DFT results

Q: What does r2SCAN give for NbRh₆In₅ in #65?
A: The intensity reflection coefficient at 450 nm is 55 %, the intensity reflection coefficient at 550 nm is 56 %, the intensity reflection coefficient at 633 nm is 55 % and the intensity reflection coefficient at 650 nm is 54 %.

Task: estimate the r2SCAN result for Rb2Ca(SeO3)2 in R-3m.
Answer: absolute value of eQV_zz/h at the calcium nucleus 1.26 MHz, highest nuclear quadrupole resonance frequency of calcium 0.269 MHz, main component V_zz of the EFG tensor at Se -33.5 ×10²¹ V/m², EFG asymmetry parameter η at the Se site 0.00, main component V_zz of the EFG tensor at O 13.5 ×10²¹ V/m² and EFG asymmetry parameter η at the O site 0.09